Computed values

crystal, space group, functional, mean density of states in a window of roughly ±0.2 eV centred on E_F [states/eV per atom], spin polarization ratio near the Fermi energy [%], highest spin magnetic moment among all atomic sites [Bohr magnetons]
GaInCo2Ir2Hf2, "P-4m2, tetragonal", WC, 0.342, 74.06, 0.978